Relaxed structures from a DFT study of interstitial O near the interface of SiO2 on Si0.75Ge0.25(001) strained to Si

They can include metastable forms and reference structures, such as a clean host or a free molecule. Learned potentials proposed many of the starting structures, and made any amorphous part.

A periodic cell (Ge20H6O70Si113, charge -2), relaxed in r2SCAN:
209
Lattice="10.8886 0 0 0 10.8886 0 0.5327 0.1803 30.2467" pbc="T T T"
O 2.845 8.201 0.141
O 8.357 2.714 0.255
Si 1.694 7.114 0.635
Si 1.321 1.283 0.744
Si 4.423 4.103 0.692
Si 3.962 9.313 0.666
Si 7.287 1.575 0.804
Si 7.49 7.379 0.81
Si 9.174 9.091 0.785
Si 9.466 3.769 0.893
Si 2.838 5.416 1.873
Si 2.859 0.034 1.996
Si 8.354 5.517 2.004
Si 0.122 8.203 2
Si 5.604 8.206 1.969
Si 5.713 2.766 2.09
Si 8.324 10.843 2.115
Si 0.074 2.593 2.208
Si 4.239 1.405 3.348
Si 1.534 4.061 3.334
Si 4.224 6.786 3.28
Si 7.033 4.15 3.428
Si 9.728 6.808 3.404
Si 1.502 9.55 3.369
Si 6.885 9.548 3.428
Si 9.63 1.276 3.549
Si 2.905 2.761 4.716
Si 2.895 8.169 4.663
Si 8.326 8.187 4.709
Si 8.331 2.756 4.793
Ge 0.158 5.393 4.774
Ge 5.55 5.445 4.757
Ge 5.527 10.899 4.802
Ge 0.144 10.813 4.859
Ge 1.562 6.828 6.144
Ge 1.548 1.399 6.163
Ge 6.952 1.409 6.192
Si 9.678 4.048 6.198
Si 4.21 4.073 6.171
Ge 6.974 6.848 6.155
Si 4.17 9.49 6.154
Si 9.626 9.466 6.203
Si 2.888 5.428 7.547
Si 8.318 5.417 7.518
Si 11.011 8.141 7.531
Si 5.553 8.186 7.528
Si 2.861 10.857 7.531
Si 8.31 10.869 7.546
Si 0.137 2.716 7.561
Si 5.556 2.752 7.556
Si 4.191 1.374 8.868
Si 9.647 1.365 8.909
Si 1.531 4.053 8.893
Si 6.97 4.076 8.894
Si 4.213 6.829 8.905
Si 9.654 6.785 8.877
Si 1.495 9.5 8.878
Si 6.932 9.519 8.891
Si 8.302 8.147 10.205
Si 2.886 2.721 10.264
Si 8.316 2.741 10.273
Ge 5.574 5.422 10.278
Ge 11.004 5.383 10.256
Si 2.858 8.191 10.258
Ge 10.996 10.838 10.283
Ge 5.525 10.891 10.255
Si 9.591 9.454 11.634
Ge 1.536 1.355 11.68
Ge 6.896 1.417 11.674
Si 9.672 4.038 11.702
Si 4.216 4.053 11.681
Ge 1.516 6.783 11.655
Ge 6.986 6.819 11.69
Si 4.16 9.557 11.675
Si 8.225 10.819 12.941
Si 2.895 5.401 13.041
Si 10.929 8.092 12.981
Si 5.548 8.222 12.976
Si 11.042 2.699 13.056
Si 5.524 2.766 13.132
Si 8.347 5.401 13.074
Si 2.861 10.881 13.131
Si 9.602 1.251 14.237
Si 4.245 6.861 14.325
Si 1.408 9.407 14.301
Si 1.574 4.037 14.417
Si 6.872 9.546 14.379
Si 4.181 1.425 14.545
Si 6.989 4.09 14.462
Si 9.66 6.776 14.469
Si 10.88 10.715 15.584
Si 8.377 2.613 15.684
Si 2.8 8.132 15.669
Si 8.298 8.251 15.708
Ge 11.104 5.402 15.818
Ge 5.741 5.681 15.756
Ge 5.581 10.925 15.886
Si 3.043 2.959 15.967
O 1.026 0.894 16.286
Si 10.064 3.609 16.962
Si 3.832 9.718 17.016
Si 4.254 4.58 17.107
Si 1.849 6.554 17.125
Si 9.417 9.712 17.105
Si 7.314 1.14 17.164
Ge 6.697 7.395 17.232
Si 0.793 2.003 17.438
O 2.309 2.599 17.46
H 2.864 10.674 17.609
O 3.064 5.585 17.664
O 8.37 10.865 17.676
H 9.603 3.963 18.314
O 5.127 4.038 18.387
O 9.966 8.861 18.41
O 6.851 2.014 18.473
O 1.17 7.223 18.452
Si 5.166 8.692 18.537
O 0.332 1.201 18.779
O 7.305 6.945 18.905
Si 6.391 3.404 19.168
Si 10.685 7.627 19.19
O 7.655 4.416 19.337
O 9.761 6.29 19.317
O 5.883 9.902 19.41
Si 8.214 5.913 19.701
O 4.612 7.633 19.669
Si 10.956 1.257 20.363
O 5.86 3.051 20.647
O 9.371 1.214 20.746
O 11.099 8.171 20.665
O 0.706 2.634 20.891
Si 5.674 10.391 20.939
O 0.735 10.809 21.018
O 4.638 0.734 21.082
O 3.284 2.942 21.288
O 8.146 6.095 21.318
Si 4.643 7.638 21.287
Si 4.733 2.294 21.508
O 7.077 10.917 21.513
O 1.672 4.983 21.641
Si 10.963 9.456 21.629
Si 8.619 0.275 21.842
Si 1.81 3.36 21.808
O 3.144 7.269 21.774
O 5.082 9.128 21.778
O 5.664 6.566 21.935
O 9.381 9.736 21.873
Si 7.073 6.025 22.518
Si 2.406 6.081 22.575
O 6.95 4.489 23.019
O 0.784 9.158 23.047
O 5.213 2.449 23.051
O 8.722 0.979 23.287
O 1.504 2.856 23.311
O 3.546 5.256 23.382
O 1.385 6.69 23.663
O 7.529 6.943 23.779
Si 6.168 3.412 23.937
H 1.914 3.284 24.071
Si 0.632 8.021 24.185
O 9.97 7.662 24.386
Si 8.118 1.168 24.768
O 7.178 2.483 24.782
Si 3.918 5.095 24.938
O 5.273 4.235 25
Si 8.569 7.184 25.001
O 7.262 10.728 25.169
O 2.679 4.25 25.56
O 4.106 6.55 25.595
O 1.254 8.536 25.57
O 9.365 1.426 25.761
O 8.768 5.779 25.79
O 8.036 8.343 26.011
O 5.5 8.799 25.998
H 2.769 10.52 25.971
Si 6.941 9.528 26.221
O 0.769 2.69 26.438
Si 2.11 9.397 26.648
Si 4.574 7.651 26.693
Si 10.169 2.221 26.915
Si 2.04 3.578 26.891
O 9.355 3.587 27.258
Si 8.996 5.173 27.279
O 3.25 8.394 27.258
O 3.163 2.639 27.562
O 5.324 4.168 27.696
O 6.962 10.204 27.69
O 5.41 6.84 27.823
O 1.115 9.974 27.78
O 1.658 4.783 27.877
O 5.394 1.456 27.995
O 10.217 6.016 27.953
O 10.355 1.17 28.13
O 7.625 5.378 28.093
Si 4.598 2.833 28.285
Si 6.046 5.455 28.396
Si 6.179 0.251 28.768
Si 0.607 5.542 28.848
Si 11.053 10.761 28.836
O 9.958 9.733 29.436
O 1.408 6.758 29.535
H 7.729 7.32 29.622
O 5.126 10.203 29.559
O 7.246 0.967 29.728
O 4.433 3.13 29.864
O 10.936 4.468 29.897
H 2.356 2.417 29.997
O 5.796 5.361 29.99
O 1.015 0.35 30.109

A periodic cell (Ge20H6O70Si113, charge -2), relaxed in r2SCAN:
209
Lattice="10.8886 0 0 0 10.8886 0 0.5327 0.1803 30.2467" pbc="T T T"
O 2.833 8.205 0.172
O 8.334 2.72 0.278
Si 1.688 7.109 0.644
Si 1.29 1.261 0.725
Si 4.398 4.083 0.675
Si 3.95 9.322 0.672
Si 7.267 1.569 0.803
Si 7.461 7.373 0.8
Si 9.159 9.074 0.781
Si 9.44 3.77 0.922
Si 2.825 5.407 1.869
Si 2.837 0.042 1.995
Si 8.316 5.522 2.01
Si 0.106 8.193 2.002
Si 5.589 8.206 1.97
Si 5.681 2.751 2.083
Si 8.311 10.84 2.104
Si 0.058 2.579 2.208
Si 1.508 4.063 3.329
Si 4.204 6.781 3.274
Si 4.215 1.402 3.354
Si 6.989 4.149 3.419
Si 9.702 6.806 3.404
Si 1.476 9.556 3.364
Si 6.865 9.557 3.422
Si 9.611 1.267 3.545
Si 2.879 2.768 4.719
Si 2.874 8.174 4.66
Si 8.304 8.197 4.714
Si 8.309 2.759 4.783
Ge 0.142 5.405 4.769
Ge 5.524 5.451 4.753
Ge 5.514 10.909 4.802
Ge 0.124 10.818 4.858
Ge 1.533 6.843 6.134
Ge 6.939 6.856 6.134
Si 4.152 9.503 6.145
Ge 1.514 1.41 6.151
Ge 6.927 1.425 6.185
Si 4.182 4.09 6.166
Si 9.653 4.066 6.181
Si 9.603 9.485 6.202
Si 5.542 2.777 7.55
Si 8.293 5.448 7.499
Si 2.864 5.46 7.543
Si 5.544 8.201 7.52
Si 10.998 8.164 7.53
Si 2.841 10.886 7.516
Si 8.291 10.901 7.547
Si 11.006 2.739 7.553
Si 4.17 1.399 8.852
Si 9.632 1.393 8.915
Si 1.498 4.087 8.886
Si 6.941 4.12 8.887
Si 9.627 6.809 8.861
Si 4.202 6.851 8.899
Si 1.474 9.537 8.872
Si 6.911 9.546 8.881
Ge 10.971 5.424 10.242
Si 8.292 8.187 10.213
Ge 5.505 10.92 10.237
Si 2.867 2.754 10.255
Si 8.289 2.786 10.271
Ge 5.563 5.465 10.291
Si 2.851 8.229 10.251
Ge 10.998 10.887 10.287
Ge 6.864 1.449 11.636
Ge 1.485 6.826 11.611
Si 9.601 9.505 11.633
Ge 1.53 1.399 11.687
Si 4.195 4.08 11.675
Si 9.644 4.093 11.698
Ge 6.959 6.878 11.692
Si 4.146 9.604 11.674
Si 8.21 10.886 12.914
Si 11.03 2.75 13.049
Si 2.846 5.455 12.996
Si 10.976 8.154 12.985
Si 5.534 8.293 12.994
Si 5.502 2.761 13.121
Si 8.324 5.475 13.076
Si 2.852 10.937 13.155
Si 9.584 1.313 14.223
Si 4.156 6.923 14.266
Si 1.536 4.104 14.411
Si 6.929 4.13 14.403
Si 9.653 6.88 14.438
Si 1.434 9.467 14.363
Si 6.863 9.658 14.375
Si 4.169 1.441 14.607
Si 8.36 2.715 15.643
Ge 5.67 5.735 15.613
Si 10.855 10.78 15.594
Si 2.885 8.23 15.745
Si 8.252 8.323 15.662
Ge 11.068 5.489 15.797
Si 3.003 3.024 15.976
Ge 5.585 10.955 15.974
O 0.983 0.97 16.302
Si 10.002 3.722 16.969
Si 4.214 4.678 17.058
Si 1.812 6.643 17.102
Ge 7.146 6.869 17.096
Si 9.35 9.798 17.092
Si 7.315 1.297 17.172
Si 4.326 9.344 17.227
Si 0.736 2.08 17.457
O 2.25 2.684 17.454
O 3.006 5.648 17.629
O 8.373 0.124 17.664
H 3.384 10.182 18.05
O 5.063 4.133 18.343
H 9.455 4.116 18.284
O 6.955 2.285 18.445
O 1.041 7.233 18.414
O 9.932 8.989 18.405
O 11.175 1.261 18.789
Si 5.974 8.159 18.83
Si 6.346 3.615 19.172
Si 10.61 7.735 19.19
O 7.42 4.811 19.434
O 9.588 6.492 19.409
O 6.063 9.762 19.401
O 4.744 7.438 19.717
O 7.234 7.574 19.863
Si 8.088 6.212 19.992
Si 10.926 1.298 20.378
O 5.804 3.138 20.616
O 11.126 8.263 20.64
O 9.345 1.232 20.77
O 4.719 0.713 20.903
O 0.672 2.676 20.897
Si 5.731 10.328 20.873
O 0.733 10.876 21.053
O 3.263 2.842 21.308
Si 4.702 7.581 21.323
Si 4.749 2.243 21.436
O 1.714 4.97 21.618
O 8.239 5.974 21.607
Si 10.978 9.508 21.645
O 7.07 10.904 21.57
O 5.081 9.112 21.745
Si 1.812 3.348 21.809
O 3.178 7.255 21.788
Si 8.608 0.285 21.868
O 9.399 9.764 21.918
O 5.678 6.546 22.112
Si 2.419 6.074 22.561
Si 7.066 5.979 22.707
O 5.253 2.327 22.984
O 0.79 9.167 23.061
O 6.883 4.452 23.219
O 8.714 1.002 23.315
O 1.476 2.875 23.319
O 3.529 5.232 23.397
O 1.373 6.68 23.634
Si 6.085 3.284 23.984
O 7.483 6.92 23.968
H 1.833 3.349 24.076
Si 0.635 8.009 24.174
O 9.975 7.659 24.426
Si 8.103 1.12 24.794
O 7.083 2.369 24.867
Si 3.867 5.034 24.948
O 5.085 3.996 25.042
Si 8.607 7.159 25.095
O 7.328 10.63 25.188
O 2.548 4.327 25.58
O 4.187 6.463 25.62
O 1.277 8.504 25.565
O 9.34 1.416 25.798
O 8.844 5.734 25.843
O 5.546 8.742 26.018
H 2.791 10.49 26.001
O 8.099 8.29 26.155
Si 6.984 9.468 26.262
O 0.755 2.657 26.479
Si 2.132 9.35 26.647
Si 4.608 7.597 26.695
Si 10.157 2.186 26.949
Si 2.016 3.568 26.901
O 3.274 8.338 27.245
O 9.365 3.549 27.348
Si 9.024 5.138 27.331
O 3.193 2.643 27.497
O 5.375 4.154 27.709
O 6.959 10.182 27.719
O 1.139 9.916 27.799
O 5.429 6.825 27.868
O 5.392 1.445 27.997
O 1.669 4.714 27.97
O 10.236 5.992 28.007
O 7.656 5.373 28.146
O 10.358 1.116 28.151
Si 4.605 2.831 28.257
Si 6.073 5.442 28.419
Si 6.171 0.242 28.766
Si 11.06 10.703 28.834
Si 0.622 5.522 28.891
O 9.956 9.68 29.434
O 1.42 6.759 29.544
H 7.704 7.332 29.611
O 5.111 10.212 29.572
O 7.236 0.96 29.732
O 4.392 3.132 29.837
H 2.316 2.38 29.957
O 10.948 4.486 29.975
O 5.805 5.339 30.015
O 0.999 0.291 30.131

A periodic cell (Ge20H6O70Si113), relaxed in HSE06:
209
Lattice="10.8886 0 0 0 10.8886 0 0.5327 0.1803 30.2467" pbc="T T T"
O 2.832 8.19 0.202
O 8.334 2.718 0.301
Si 1.679 7.097 0.648
Si 1.286 1.247 0.726
Si 4.396 4.112 0.677
Si 3.947 9.313 0.678
Si 7.256 1.574 0.803
Si 7.467 7.37 0.8
Si 9.16 9.091 0.777
Si 9.457 3.765 0.906
Si 2.823 5.414 1.891
Si 2.827 0.028 2.004
Si 8.329 5.519 2.006
Si 0.105 8.196 2
Si 5.594 8.195 1.972
Si 5.679 2.765 2.082
Si 8.3 10.844 2.11
Si 0.063 2.574 2.211
Si 4.215 1.399 3.346
Si 1.507 4.058 3.338
Si 4.213 6.775 3.285
Si 6.999 4.148 3.417
Si 9.707 6.804 3.401
Si 1.473 9.547 3.371
Si 6.862 9.549 3.422
Si 9.615 1.262 3.544
Si 2.883 2.759 4.725
Si 2.878 8.17 4.668
Si 8.304 8.19 4.719
Si 8.315 2.753 4.786
Ge 0.146 5.403 4.772
Ge 5.539 5.446 4.761
Ge 5.514 10.908 4.798
Ge 0.127 10.812 4.862
Ge 1.54 6.832 6.134
Ge 6.948 6.846 6.147
Si 4.157 9.501 6.145
Ge 1.521 1.398 6.156
Ge 6.933 1.412 6.179
Si 4.193 4.08 6.165
Si 9.662 4.057 6.182
Si 9.609 9.474 6.203
Si 5.551 2.762 7.548
Si 2.873 5.449 7.541
Si 8.305 5.434 7.512
Si 5.546 8.198 7.524
Si 11.007 8.153 7.529
Si 2.847 10.876 7.526
Si 8.295 10.89 7.545
Si 11.015 2.729 7.555
Si 4.184 1.386 8.856
Si 9.637 1.378 8.908
Si 1.514 4.074 8.882
Si 6.95 4.096 8.886
Si 4.205 6.839 8.901
Si 9.65 6.794 8.866
Si 1.478 9.52 8.874
Si 6.916 9.541 8.882
Si 2.883 2.744 10.248
Ge 11.001 5.411 10.249
Si 8.298 8.17 10.195
Ge 5.523 10.917 10.248
Si 8.3 2.763 10.269
Ge 5.572 5.448 10.276
Si 2.849 8.211 10.255
Ge 10.998 10.87 10.279
Ge 1.506 6.804 11.643
Si 9.594 9.482 11.617
Ge 1.535 1.384 11.661
Ge 6.884 1.438 11.665
Si 4.211 4.075 11.668
Si 9.657 4.074 11.681
Ge 6.977 6.848 11.671
Si 4.155 9.583 11.657
Si 8.226 10.852 12.931
Si 11.042 2.736 13.023
Si 2.893 5.437 13.027
Si 10.939 8.121 12.976
Si 5.55 8.256 12.957
Si 5.523 2.786 13.128
Si 8.336 5.446 13.06
Si 2.857 10.918 13.114
Si 9.612 1.299 14.205
Si 4.245 6.896 14.301
Si 1.417 9.448 14.288
Si 1.547 4.075 14.39
Si 6.975 4.134 14.44
Si 6.865 9.583 14.357
Si 4.172 1.436 14.542
Si 9.647 6.818 14.454
Si 8.376 2.661 15.637
Si 10.891 10.769 15.554
Ge 5.729 5.723 15.738
Si 2.815 8.171 15.651
Si 8.266 8.282 15.689
Ge 11.081 5.433 15.794
Si 3.007 2.984 15.932
Ge 5.579 10.941 15.879
O 1.053 0.894 16.294
Si 10.062 3.622 16.935
Si 9.396 9.781 17.04
Si 7.303 1.204 17.112
Si 4.203 4.613 17.055
Si 1.825 6.601 17.078
Si 3.964 9.615 17.059
Ge 6.887 7.221 17.282
Si 0.791 2.014 17.434
O 2.295 2.636 17.424
O 3.03 5.627 17.606
O 8.365 10.938 17.602
H 3.022 10.534 17.752
O 5.032 4.029 18.326
H 9.578 3.976 18.28
O 9.976 8.971 18.339
O 6.842 2.097 18.396
O 1.139 7.287 18.382
Si 5.335 8.552 18.576
O 11.188 1.239 18.764
Si 8.029 6.125 19.038
O 9.642 6.394 19.004
Si 6.336 3.47 19.09
Si 10.635 7.688 19.085
O 7.532 4.577 19.151
O 5.955 9.833 19.409
O 4.727 7.534 19.714
Si 10.944 1.235 20.358
O 7.519 6.971 20.38
O 5.872 3.125 20.583
O 10.991 8.135 20.595
O 9.365 1.208 20.759
O 0.734 2.58 20.899
Si 5.677 10.389 20.91
O 0.703 10.749 20.94
O 4.687 0.775 20.957
O 3.307 2.954 21.253
Si 4.622 7.643 21.332
Si 4.765 2.32 21.438
O 8.139 6.291 21.5
O 7.063 10.906 21.526
O 1.649 4.948 21.641
Si 10.913 9.418 21.576
O 3.105 7.244 21.733
O 4.995 9.171 21.743
Si 8.605 0.266 21.849
Si 1.832 3.33 21.801
O 9.351 9.725 21.859
O 5.592 6.637 22.141
Si 2.37 6.067 22.559
Si 6.998 6.104 22.691
O 5.268 2.449 22.971
O 0.75 9.112 22.978
O 6.95 4.538 23.082
O 8.711 0.955 23.299
O 1.564 2.804 23.3
O 3.504 5.256 23.381
O 1.344 6.678 23.641
Si 6.157 3.402 23.924
O 7.459 6.968 23.974
H 1.922 3.268 24.06
Si 0.61 8.019 24.154
O 9.953 7.681 24.421
Si 8.101 1.16 24.77
O 7.156 2.469 24.772
Si 3.888 5.08 24.926
O 5.21 4.171 24.981
Si 8.585 7.215 25.106
O 7.259 10.723 25.199
O 1.267 8.571 25.509
O 2.64 4.265 25.565
O 4.126 6.523 25.591
O 9.336 1.44 25.771
O 8.816 5.802 25.866
O 5.523 8.775 26.007
H 2.757 10.556 25.998
O 8.08 8.377 26.122
Si 6.944 9.53 26.251
O 0.741 2.686 26.443
Si 2.103 9.399 26.62
Si 4.571 7.638 26.674
Si 10.148 2.215 26.921
Si 2.005 3.583 26.882
O 3.244 8.389 27.219
O 9.351 3.578 27.313
Si 8.984 5.16 27.335
O 3.123 2.652 27.571
O 5.298 4.167 27.708
O 6.918 10.217 27.717
O 5.382 6.837 27.835
O 1.096 9.929 27.775
O 1.614 4.777 27.88
O 5.345 1.465 28.03
O 10.347 1.145 28.125
O 7.596 5.361 28.122
O 10.17 6.003 28.067
Si 4.554 2.846 28.287
Si 6.017 5.455 28.394
Si 6.14 0.264 28.777
Si 11.038 10.731 28.811
Si 0.597 5.522 28.878
O 9.94 9.714 29.442
O 1.409 6.733 29.565
H 7.719 7.317 29.613
O 5.103 10.22 29.596
O 7.21 0.974 29.743
O 4.376 3.153 29.869
H 2.353 2.376 29.997
O 10.974 4.449 29.957
O 5.764 5.371 29.996
O 0.987 0.314 30.106

A periodic cell (Ge20H6O70Si113, charge -1, net moment 1 μB), relaxed in HSE06:
209
Lattice="10.8886 0 0 0 10.8886 0 0.5327 0.1803 30.2467" pbc="T T T"
O 2.794 8.233 0.205
O 8.299 2.763 0.309
Si 1.632 7.146 0.629
Si 3.925 9.354 0.647
Si 1.274 1.293 0.718
Si 4.41 4.175 0.725
Si 7.212 1.631 0.814
Si 7.457 7.419 0.779
Si 9.139 9.161 0.763
Si 9.434 3.823 0.853
Si 2.81 5.482 1.889
Si 2.812 0.063 1.996
Si 8.315 5.566 1.991
Si 0.079 8.249 1.997
Si 5.576 8.236 1.951
Si 5.664 2.808 2.129
Si 8.273 10.896 2.111
Si 0.041 2.634 2.179
Si 1.499 4.095 3.321
Si 4.201 6.828 3.287
Si 4.196 1.421 3.356
Si 6.998 4.197 3.43
Si 9.693 6.838 3.393
Si 1.462 9.585 3.368
Si 6.847 9.578 3.414
Si 9.603 1.316 3.528
Si 2.862 2.786 4.723
Si 2.865 8.208 4.674
Si 8.287 8.215 4.715
Ge 5.499 0.037 4.801
Si 8.307 2.788 4.792
Ge 0.135 5.429 4.761
Ge 5.523 5.485 4.763
Ge 0.109 10.853 4.85
Ge 1.532 6.849 6.131
Ge 1.511 1.419 6.16
Ge 6.926 1.428 6.176
Si 4.184 4.098 6.16
Si 9.662 4.081 6.187
Ge 6.94 6.868 6.156
Si 4.15 9.521 6.158
Si 9.6 9.497 6.192
Si 5.538 2.771 7.544
Si 8.297 5.447 7.519
Si 2.862 5.459 7.541
Si 5.537 8.211 7.537
Si 10.994 8.166 7.523
Si 2.837 10.892 7.535
Si 8.284 10.899 7.544
Si 11.007 2.742 7.563
Si 4.181 1.394 8.867
Si 9.63 1.378 8.908
Si 1.511 4.079 8.891
Si 6.945 4.09 8.885
Si 4.199 6.837 8.904
Si 9.645 6.804 8.873
Si 1.47 9.521 8.874
Si 6.914 9.547 8.894
Si 8.29 8.168 10.212
Si 2.876 2.744 10.262
Si 8.289 2.749 10.274
Ge 5.566 5.436 10.274
Ge 10.994 5.411 10.258
Si 2.839 8.204 10.255
Ge 5.52 10.918 10.262
Ge 10.985 10.86 10.28
Si 9.595 9.471 11.635
Ge 1.527 1.365 11.661
Ge 6.893 1.416 11.694
Si 4.218 4.062 11.68
Si 9.646 4.059 11.679
Ge 1.509 6.794 11.655
Ge 6.971 6.824 11.676
Si 4.154 9.564 11.657
Si 11.023 2.71 13.017
Si 2.905 5.426 13.039
Si 10.936 8.101 12.992
Si 5.538 8.222 12.961
Si 8.227 10.82 12.974
Si 5.53 2.77 13.147
Si 8.325 5.415 13.07
Si 2.85 10.891 13.11
Si 9.611 1.285 14.242
Si 4.253 6.877 14.341
Si 1.423 9.423 14.302
Si 1.544 4.043 14.359
Si 6.865 9.507 14.379
Si 4.177 1.391 14.531
Si 6.971 4.12 14.48
Si 9.641 6.781 14.458
Si 10.893 10.732 15.569
Si 8.36 2.634 15.685
Si 2.808 8.144 15.688
Si 8.245 8.187 15.738
Ge 11.084 5.388 15.768
Ge 5.751 5.726 15.797
Si 3.009 2.955 15.883
Ge 5.56 10.867 15.868
O 1.064 0.807 16.358
Si 10.089 3.586 16.934
Si 4.19 4.571 17.026
Si 9.394 9.709 17.026
Si 7.279 1.108 17.098
Si 1.807 6.545 17.08
Si 3.975 9.561 17.113
Si 0.819 1.988 17.437
O 2.318 2.612 17.382
Ge 6.929 7.148 17.432
O 3.018 5.576 17.598
O 8.364 10.866 17.583
H 3.047 10.498 17.8
O 4.986 3.905 18.273
H 9.72 3.971 18.305
O 9.977 8.906 18.323
O 6.731 1.913 18.397
O 1.091 7.177 18.39
Si 5.384 8.532 18.637
O 0.345 1.305 18.812
O 7.55 4.365 18.898
Si 6.296 3.339 19.021
O 9.578 6.367 19.097
Si 10.609 7.631 19.106
Si 8.006 5.909 19.211
O 5.986 9.84 19.435
O 4.878 7.502 19.808
Si 10.948 1.276 20.401
O 5.86 3.11 20.541
O 11.01 8.129 20.583
O 9.36 1.236 20.743
O 7.646 6.096 20.765
O 4.653 0.795 20.914
Si 5.676 10.437 20.921
O 0.691 10.767 20.939
O 0.709 2.617 20.993
O 3.289 2.996 21.178
Si 4.732 2.338 21.409
Si 4.705 7.675 21.426
Si 10.892 9.424 21.549
O 7.049 10.992 21.526
O 1.679 4.985 21.739
O 9.311 9.711 21.74
Si 8.609 0.278 21.835
Si 1.858 3.363 21.844
O 3.184 7.249 21.76
O 4.995 9.234 21.766
Si 7.136 5.963 22.297
O 5.73 6.77 22.276
Si 2.442 6.106 22.632
O 6.909 4.443 22.804
O 5.188 2.464 22.95
O 0.711 9.134 22.949
O 8.259 6.59 23.241
O 8.807 0.905 23.288
O 1.698 2.799 23.34
O 3.594 5.309 23.428
O 1.455 6.77 23.706
Si 6.193 3.4 23.82
H 2.101 3.251 24.087
Si 0.704 8.116 24.202
O 7.203 2.449 24.62
Si 8.636 7.119 24.733
O 10.121 7.732 24.651
Si 8.15 1.133 24.754
O 5.367 4.244 24.929
Si 4.028 5.136 24.969
O 7.552 8.206 25.101
O 7.377 10.717 25.235
O 1.462 8.822 25.415
O 2.788 4.284 25.595
O 9.392 1.535 25.711
O 8.719 5.808 25.72
O 4.25 6.556 25.672
O 5.532 8.874 26.279
Si 7.119 9.429 26.279
H 2.946 10.67 26.262
O 0.745 2.818 26.398
Si 2.188 9.49 26.69
Si 4.598 7.696 26.794
Si 10.158 2.314 26.874
Si 2.006 3.693 26.875
O 8.347 8.706 27.133
Si 8.934 5.247 27.212
O 9.336 3.665 27.259
O 3.193 8.355 27.29
O 6.885 10.463 27.644
O 3.024 2.752 27.687
O 5.233 4.232 27.755
O 1.583 4.929 27.81
O 1.077 9.972 27.777
O 7.563 5.413 28.046
O 10.119 6.088 27.963
O 5.304 6.871 28.01
O 10.38 1.25 28.092
O 5.225 1.552 28.106
Si 4.475 2.931 28.357
Si 6.013 5.492 28.432
Si 6.09 0.339 28.745
Si 0.523 5.616 28.804
Si 11.022 10.811 28.78
O 9.917 9.826 29.454
O 1.318 6.798 29.574
H 7.727 7.351 29.593
O 5.076 10.251 29.58
O 7.101 1.055 29.797
O 4.319 3.251 29.941
O 10.901 4.517 29.874
H 2.349 2.44 30.02
O 0.98 0.376 30.086
O 5.873 5.351 30.055
